Calculated properties

Formula	Space group	Case	Method	Mean tensile surface stress (τ11 + τ22)/2 [N/m]
C2 Cr1 Ti1 (0001) surface	P63/mmc	outermost layer half a plane of Ti, subsurface C	r2SCAN	2.1
Rb2CoCl4	Pnma	(001) surface, ending in Rb over 2 Cl, pattern: 1 of 2 that end so	r2SCAN+U+rVV10	0.0
Sc4RhPt2Zn	R-3m	(01-12) surface, ending in half a plane of Pt over 2 Sc	r2SCAN	2.3
Ca2Fe2Ge2C	C2/m	(001) surface, ending in CaGe over Fe	r2SCAN	0.6
Ba4GaO	P21/m	(001) surface, ending in BaO over Ba	r2SCAN	0.6
RbSn2Br5	I4/mcm	(102) surface, ending in Sn over Br	r2SCAN+rVV10	0.0
RbCuO2	Cmcm	(010) surface, ending in Rb over 2 O	r2SCAN	0.4
S1 Sn1 (001) surface	Cmcm	outermost layer half a plane of S1 Sn1, subsurface S1 Sn1	r2SCAN+rVV10	0.1
wurtzite CdSe (11-20) surface	P63mc	outermost layer CdSe, subsurface CdSe	r2SCAN+rVV10	0.3
Cd1 Cu2 S4 Si1 (010) surface	Pmn21	outermost layer 2 S, subsurface 2 Cu	r2SCAN	0.2
CoMoF6	R-3	(01-12) surface, ending in half a plane of F over 2 F and CoMo	r2SCAN+U	0.1
Ba1 Ni2 S4 (001) surface	P21/m	outermost layer Ba (out of BaS), subsurface S (out of BaS) and S	r2SCAN	0.2
Ge2 Ti1 (0001) surface	P6222	outermost layer Ge2 Ti1, subsurface Ge2 Ti1	r2SCAN	2.2
C40 TaSi2	P6422	(10-10) surface, ending in half a plane of Ta over 2 Si	r2SCAN	1.0
Sb1 Sm1 Te1 (100) surface	P4/nmm	outermost layer Sb1 Sm1 Te1, subsurface Sb1 Sm1 Te1	r2SCAN+rVV10	0.6
P3 Pd3 Sr2 (100) surface	Immm	outermost layer P3 Pd3 Sr2, subsurface P3 Pd3 Sr2	r2SCAN	0.8